Computed values

Compound, Space group, Case, Method, Remark, Result
Al3Ta5C, No. 162, "Zn_Al, substituted fraction x = 1/18", DFT-r2SCAN, -, density of states within about 0.4 eV of the Fermi level 0.387 states/eV per atom
SnCu4Ba2Sb3, No. 115, -, DFT-HSE06, -, density of states within about 0.4 eV of the Fermi level 0.269 states/eV per atom
Sn2Ru, No. 140, "Fe_Ru, 12.5% Fe substitution", DFT-r2SCAN, -, density of states within about 0.4 eV of the Fermi level 0.563 states/eV per atom; spin polarisation near the Fermi level -8.82 %; net spin moment of the cell 3.104 μB; largest spin moment on one atom 2.831 μB
WTa2Te3S3, No. 8, -, r2SCAN+D3(BJ), -, density of states within about 0.4 eV of the Fermi level 0.257 states/eV per atom
1T-TaS2, -, "Zn_Ta, 25% Zn substitution", rVV10, -, density of states within about 0.4 eV of the Fermi level 0.287 states/eV per atom
GaPtSi, No. 129, -, DFT-PBEsol, -, density of states within about 0.4 eV of the Fermi level 0.313 states/eV per atom
NiPt3Si4, Pm, -, DFT-PBEsol, -, density of states within about 0.4 eV of the Fermi level 0.270 states/eV per atom; shear modulus (Hill average) 81.46 GPa; Young's modulus (Hill average) 214.4 GPa; highest zone-centre vibration of the computed cell 440.8 cm⁻¹; energy of mixing from NiSi and PtSi in the Pnma structure -0.194 meV/atom; Poisson's ratio (Hill average) 0.316
Pd2LaSbP, No. 67, "Ag_Pd (5-fold site), substituted fraction x = 1/12", MS1, -, density of states within about 0.4 eV of the Fermi level 0.376 states/eV per atom
TaSn2, Fddd, -, DFT (LDA), -, density of states within about 0.4 eV of the Fermi level 0.514 states/eV per atom
PtNi8Si3, No. 1, widely separated impurity pair, rev-vdW-DF2, -, density of states within about 0.4 eV of the Fermi level 0.698 states/eV per atom
SnGe11, No. 6, "Sb_Ge (site 1 of 11), substituted fraction x = 1/44", DFT-r2SCAN, doubtful, density of states within about 0.4 eV of the Fermi level 0.104 states/eV per atom
β-AlNi, -, -, GAM, -, density of states within about 0.4 eV of the Fermi level 0.472 states/eV per atom
1T-PtTe2, -, "Pb_Pt, substituted fraction x = 1/9", DFT-PBEsol, doubtful: it relaxed to a cell whose proportions differ from the given one's by over 8%, density of states within about 0.4 eV of the Fermi level 0.415 states/eV per atom
Cr2YbSi2, No. 139, "Zr_Yb, substituted fraction x = 1/5", DFT-PBEsol, -, density of states within about 0.4 eV of the Fermi level 2.010 states/eV per atom; spin polarisation near the Fermi level 7.46 %; net spin moment of the cell 3.059 μB; largest spin moment on one atom 0.331 μB
purple plague (AuAl2), Fm-3m, "Ag substituting for Al, 1 in 32", DFT-r2SCAN, doubtful, density of states within about 0.4 eV of the Fermi level 0.328 states/eV per atom
TiMoC, R3m, "Ta substituting for Mo (site 2 of 2), 1 in 8", MS-PBEl, -, density of states within about 0.4 eV of the Fermi level 0.731 states/eV per atom
Ca2AgCu4Ga3, C222, -, DFT (LDA), -, density of states within about 0.4 eV of the Fermi level 0.440 states/eV per atom
Ti2NbMoSe8, P1, "S substituting for Se (site 1 of 4), 1 in 32", HSE06+D3(BJ), -, density of states within about 0.4 eV of the Fermi level 0.235 states/eV per atom
Sn3InAg4Ba2, No. 21, -, BEEF-vdW, -, density of states within about 0.4 eV of the Fermi level 0.521 states/eV per atom
Fe2ScCP, No. 63, -, DFT (LDA), -, density of states within about 0.4 eV of the Fermi level 0.598 states/eV per atom
TaTi3C2N2, No. 166, "H_i⁰, periodic cell with 32 atoms", DFT-r2SCAN, -, density of states within about 0.4 eV of the Fermi level 0.345 states/eV per atom
TiTaP2, No. 7, -, DFT-PBEsol, -, density of states within about 0.4 eV of the Fermi level 0.662 states/eV per atom; energy of mixing from TiP and TaP in the I41md structure 1.710 meV/atom
AlWTi2, No. 225, -, DFT-PBEsol, -, density of states within about 0.4 eV of the Fermi level 0.674 states/eV per atom
PdPt2Y, No. 123, "Ni_Pt, substituted fraction x = 1/16", DFT-HSE06, -, density of states within about 0.4 eV of the Fermi level 0.438 states/eV per atom